Simulation summary

Q: What does PBEsol give for a neutral Mg vacancy (site 1 of 2) in Mg₂Cd₄SeTe₅ in Pmm2 (vs. pure elements, 24 atoms/cell) (remark: doubtful)?
A: The defect formation enthalpy ΔH_f is 3.65 eV.

Task: estimate the TASK result for Li2MgZrSe4 in P2/m.
Answer: calculated band gap E_g 1.22 eV

Task: estimate the PBEsol result for Y3ScO in Pm-3m.
Answer: density of states within about 0.4 eV of the Fermi energy 1.123 states/eV per atom

Task: estimate the LDA result for Lu at the Ba position in cubic barium fluoride (1 out of 8) (remark: doubtful).
Answer: total magnetization of the cell 0.113 μB and largest single-site spin moment (m_max) 0.002 μB

Task: estimate the PBEsol result for a neutral Ne interstitial in MgV2O6 in C2/m (54-atom cell, from the pure elements).
Answer: defect formation enthalpy ΔH_f 0.23 eV

Task: estimate the HSE06 result for the (001) surface of Bi2SSe2 in Pnma (11.5 Å film).
Answer: calculated smallest direct gap 2.024 eV

Q: What does HISS give for Ni₄Zn₃Ge (100) in I4/mmm (film thickness 5.7 Å)?
A: The calculated band gap E_g is 0.00 eV.

Task: estimate the HLE17 result for Mg at the In position in spinel cadmium indate (6.25% Mg-doped).
Answer: total magnetization of the cell 1 μB and largest single-site spin moment (m_max) 0.091 μB